Calculated properties

| Formula | Space group | Method | Atomic volume [Å3/atom] |
|---|---|---|---|
| CdI2-type TiCl2 | P-3m1 | MACE-MPA-0 (a learned potential that was trained on PBE), at its own relaxed structure and not DFT's | 22 |